{"formula": "a free-standing (100) film of 6 cation layers cut from polar orthorhombic (Pca21) ZrO2", "case": "polar axis c, 1×2 cell, bare, doped with 1 Mg for Zr and 1 O vacancy per 51 Å² cell, dopants in the outermost cation layer", "xc": "r2SCAN on r2SCAN+rVV10 geometries", "remark": "not checked against measurements; the doped film is only metastable", "solution energy (taking up rock-salt MgO and giving off monoclinic ZrO2) [eV per Mg]": 0.323, "change on doping in the vacuum-level step (face near the dopants minus far face) [eV]": -0.01}
{"formula": "a free-standing (110) film of 6 cation layers cut from rutile (P42/mnm) TiO2", "case": "2×1 cell, bare, doped with 1 Mg for Ti and 1 O vacancy per 38 Å² cell, dopants in the middle layers", "xc": "LDA on r2SCAN+rVV10 geometries", "remark": "not checked against measurements", "solution energy (taking up rock-salt MgO and giving off rutile TiO2) [eV per Mg]": 1.472, "magnitude of the change on doping in the vacuum-level step [eV]": 0.33}
{"formula": "freestanding (0001)-oriented film of wurtzite ZnO (P63mc, 7 cation layers thick)", "case": "2×2 cell, with 2 × (OH⁻ added on the positive face and H⁺ added on the negative face), doped with 1 Mg for Zn per 36 Å² cell, dopants in the outermost cation layer at the polarization's negative face", "xc": "one-shot HSE06 on r2SCAN+rVV10 orbitals and geometries", "remark": "not checked against measurements", "solution energy (taking up rock-salt MgO and giving off wurtzite ZnO) [eV per Mg]": 0.191}